Crystal	Space group	Functional	Volume [Å³ per atom]
YGa3N4	Pc	PET-OMat-S (machine-learned potential)	13.2